Calculated properties

Ta2W2Se5Te3 in P3m1, -1.5% biaxial strain in the (0001) plane | PBE+D3(BJ) | calculated band gap 0.00 eV
gamma-InSe in R3m | PBE+D3(BJ) | calculated band gap 0.30 eV; vs lab value: band gap = 1.25 eV (γ, single crystal, 298 K, PL peak energy, exfoliated multilayer flake about 20 nm thick, photoluminescence)